{"formula": "ordered As2S1.5Se1.5", "sg": "No. 8", "case": "free-standing 2D crystal, 2-layer", "xc": "PBE+D3(BJ)", "remark": "doubtful", "conduction band minimum below the vacuum level [eV]": 4.43}
{"formula": "WTiMoS6", "sg": "Cm", "case": "sheet, 1 layer", "xc": "optB88-vdW", "conduction band minimum below the vacuum level [eV]": 6.01}